DFT results

Q: What does r2SCAN meta-GGA give for a (110)-oriented surface of Al2FeRu in Fm-3m (6.2 Å thick)?
A: The WF is 4.79 eV.

Task: estimate the DFT-LDA result for the (110) surface of CaLaNiCu in Amm2 (5.7 Å film).
Answer: WF 2.48 eV

Task: estimate the r2SCAN+SOC result for a (100)-oriented surface of PdRh2La2 in Immm (4.6 Å thick).
Answer: WF 2.97 eV

Q: What does r2SCAN meta-GGA give for a (110)-oriented surface of Zn2ZrMg in P4/mmm (6.5 Å thick)?
A: The WF is 3.79 eV.

Task: estimate the MGGAC result for a (10-10)-oriented surface of IrLa2 in P-3m1 (10.9 Å thick).
Answer: WF 2.54 eV

Q: What does optB86b-vdW give for an isolated sheet of SnB2O3F2 in P31m (thickness of 5 layers) (remark: doubtful)?
A: The WF is 10.18 eV.

Q: What does r2SCAN meta-GGA give for a (11-20)-oriented surface of NbTa2VC4 in R-3m (4.6 Å thick)?
A: The WF is 4.10 eV.

Task: estimate the r2SCAN+SOC result for a (110)-oriented surface of Bi4Y3Ca in P2/c (11.2 Å thick).
Answer: WF 4.06 eV

Task: estimate the r2SCAN+SOC result for a (100)-oriented surface of GaCuPt2Sr in I-4m2 (4.2 Å thick).
Answer: WF 3.84 eV

Task: estimate the rev-vdW-DF2 result for the (010) surface of Ba2N2At in C2/c (4.4 Å film).
Answer: WF 2.16 eV

Q: What does r2SCAN meta-GGA give for a (100)-oriented surface of Ir2LaB2C in I4/mmm (9.6 Å thick)?
A: The WF is 4.07 eV.

Task: estimate the r2SCAN+SOC result for a (11-20)-oriented surface of In2Mg2Sr2Ba in R-3m (10.4 Å thick).
Answer: WF 3.07 eV